Computed values

Calculations on Ti7V [P-6m2] ((0001)-plane biaxial strain: +1%) with GGA-PBEsol yield an average volume per atom of 16 Å3/atom.

With GGA-PBEsol, we obtain for LiScZr2O6 [C2/m] an average volume per atom of 14 Å3/atom.